r2SCAN with HSE06 band edges predicts that a B_As center in ordered Ga0.875Al0.125As in F-43m (ordered alloy, 16e site, 4 Ga neighbours at a mean 2.46 Å) (remark: spin-orbit coupling matters here, and is left out) has a (0/-2) charge transition level above the VBM of 0.24 eV and a (0/-2) charge transition level below the CBM of 1.25 eV. PBEsol on HSE06 geometries gives an Ir_Si center in 4H-silicon carbide (4H polytype, charge -1, spin 1, on the hexagonal site of Si, about Cs symmetry, nucleus: C with 4 Si at 1.87 to 1.89 Å, 4.77 Å from the atom with the most spin, mean of 2 alike) (remark: the ground state is unsure) an A_iso(¹³C) of 13.3 MHz, a dipolar ¹³C hyperfine coupling constant T (A∥ = a_iso + 2T) of 0.90 MHz and an atomic spin population (Voronoi partitioning) of 0.021 electrons. PBEsol on HSE06 geometries predicts that a Pt_Mg center in rock-salt magnesia (charge +1, spin 1/2, about D4h symmetry, nucleus: Mg with 6 O at 2.07 to 2.15 Å, 3.01 Å from the atom with the most spin, mean of 8 alike) has a magnesium-25 quadrupole coupling constant eQV_zz/h of 2.13 MHz and an atomic spin population (Voronoi partitioning) of -0.001 electrons. r2SCAN molecular dynamics gives the recoil ejection of Si from the surface of Si(111):OH (1 ML, atop every top Si) (outward kick perpendicular to the surface on the Si atom (4 Si-Si surface bonds, 2.92 Å below the top atom), 1.15 nm² supercell at 0 K, one trajectory after 13.62 eV recoil) a spin moment inside the atomic spheres of the silicon at 5.67 fs of 0.00 μB, a spin moment inside the atomic spheres of the silicon at 11.76 fs of 0.00 μB, a spin moment inside the atomic spheres of the silicon at 17.34 fs of 0.00 μB, a spin moment inside the atomic spheres of the silicon at 25 fs of 0.00 μB, a spin moment inside the atomic spheres of the silicon at 33.74 fs of 0.05 μB and a spin moment inside the atomic spheres of the silicon at 42.36 fs of 0.05 μB. r2SCAN+rVV10 predicts that the reaction Pd(N2H4)* + 2 Cl* → Pd vacancy + PdCl2(N2H4)(g) at a top Pd atom (originally bonded to 4 Cl) on (110) surface of α-PdCl2 (1.55 nm² supercell) (remark: not checked against measurements) has a desorption energy of the etching product of 3.91 eV. r2SCAN gives an O atom (bonded to 3 In; 2.24 Å from the defect) at an O vacancy with one H 4.0 Å away (charge -1; as H on metal; the missing O was bonded to 2 In and 1 Ga; the metals nearest to the vacant site are Zn at 1.7 Å, In at 2.0 Å, In at 2.5 Å, Zn at 3.0 Å and Ga at 3.5 Å) in amorphous InGaZnO4 cooled from the melt at 270 K/ps (remark: not checked against measurements; a learned potential made the glass; it may ionize in a larger cell; metals trap two of the electrons, and in HSE06 such forms are almost never as stable as charge +1; without the cell's charged background, about 0.2 eV higher per unit of positive charge; with the core hole its sign may differ) an initial-state ΔBE(O 1s) vs. the O mean in the defect-free film of -0.10 eV and an initial-state contribution to the O 1s binding energy shift, referenced to the same atom with no defect present of -0.08 eV. HSE06 on r2SCAN geometries gives an O atom (bonded to 2 In, 1 Ga and 1 Zn; 3.97 Å from the defect) at an O vacancy with one H 3.9 Å away (charge -1; as H on metal; the missing O was bonded to 1 In and 2 Ga; the metals nearest to the vacant site are In at 1.4 Å, Ga at 1.7 Å, Zn at 2.2 Å, Ga at 2.8 Å and Zn at 3.6 Å) in amorphous In-Ga-Zn oxide (In:Ga:Zn = 1:2:1) (remark: such values missed their lab check; a learned potential made the glass; metals trap two of the electrons, and in HSE06 such forms are almost never as stable as charge +1) a ¹⁷O C_Q of -2.84 MHz. LAK on r2SCAN geometries predicts that an In atom (bonded to 5 O; to 6 O without the defect; 2.51 Å from the defect) at an O vacancy holding two H (charge 0; as two H on metals; the missing O was bonded to 2 In and 1 Zn; nearest metals Zn at 2.0 Å, In at 2.2 Å, In at 2.5 Å, Zn at 2.7 Å and In at 3.5 Å) in amorphous In-Zn oxide (In:Zn = 5:1) (remark: such values missed their lab check, which had only other elements; a learned potential made the glass; includes a lasting rearrangement of the glass) has an indium-115 quadrupolar coupling C_Q of -263 MHz. harmonic transition-state theory on optB88-vdW//rev-vdW-DF2 gives the reaction Si2H6* + Cl* → SiH3SiH2* + HCl* on Ni-terminated δ-Ni2Si(100) (axes b < a < c) precovered with 5.7 Cl per nm² (supercell area of 1.05 nm²) (remark: the same calculation in rev-vdW-DF2 missed its lab check on clean surfaces' barriers; the layer rearranges into a higher form than its reference, and a lower one may exist; it may split as it lands) a log10 k_fwd (s⁻¹ per site, unit coverages) at 200 °C of -1.7, a log10 k_fwd (s⁻¹ per site, unit coverages) at 300 °C of 1.0 and a log10 k_fwd (s⁻¹ per site, unit coverages) at 400 °C of 2.9. r2SCAN predicts that diffusion of the interstitial C along the (110) twin boundary in MnP-type NiSi (remark: not checked against measurements) has a defect formation energy at the boundary minus that of the same defect in bulk NiSi of -0.74 eV. a mean-field microkinetic model on RPBE//rev-vdW-DF2 (worse than guessing on published processes) gives thermal ALD of Mo2N by sequential MoF5 and then (CH3)2NNH2 exposures on Mo/N-terminated β-phase Mo2N(001) (doses: 10 Pa for 2 s then 100 Pa for 10 s, with 5 s purges) (remark: this model missed its lab check; the model lacks some of a nitride's states, so a lack of growth may be false; growth from the precursor alone may be false; no growth of Mo2N, with solid MoF3 favoured; that may be false, as this functional puts deposition too far uphill) a net Mo GPC at 300 °C of 0.00 atoms/nm², a net N GPC at 300 °C of 0.00 atoms/nm², a net Mo GPC at 400 °C of 0.00 atoms/nm² and a net N GPC at 400 °C of 0.00 atoms/nm². ωB97M-V/SMD//B3LYP-D4 gives the aqueous cleavage of the B-O bond of BF2-OSi(OH)3 (a cluster model of borosilicate glass) by H2PO4⁻ (3 further explicit waters, etchant at 1 mol/L, associative path) (remark: this method missed its lab check) an electronic complexation energy (reactant complex minus separated reactants) of -65.6 kJ mol⁻¹, an electronic energy ΔE of the addition intermediate referenced to the free reactants of -132.7 kJ mol⁻¹ and an electronic energy of the product complex relative to the isolated reactants of -129.0 kJ mol⁻¹.